First-principles data

Crystal, Symmetry, Functional, Magnetic moment per atom [μB/atom]
CaZn(CO3)2, I-42d, r²SCAN, 0.00
MnFe6PtN2, P4/mmm, PBE, 1.84
SrSi(BO3)2, I-42d, r²SCAN, 0.00
NaMn2GaO4, I-42m, r²SCAN, 0.00
Sc2CBr, P6_3/mmc, r²SCAN, 0.00